## amorphous InGaZnO₄, O atom (neighbours Ga at 1.84 Å (which has 4 O), Ga at 2.09 Å (5 O), Zn at 2.25 Å (5 O), In at 2.25 Å (6 O)), quenched structure 1, no defects, broadening of 1 eV, energy axis shifted so the ZnO peak matches experiment
r²SCAN with half a core hole results
remark: such values missed their lab check; a learned potential made the glass
photon energy at which the O K-edge absorption cross section first reaches 0.25 Mb: 532.15 eV
absorption-weighted mean photon energy ⟨E⟩ at the O K edge from 528 to 548 eV: 538.66 eV
O K-edge XAS peak position (1st of 2 peaks): 533.6 eV
E_peak (O K-edge XAS, 2nd of 2 peaks): 540.1 eV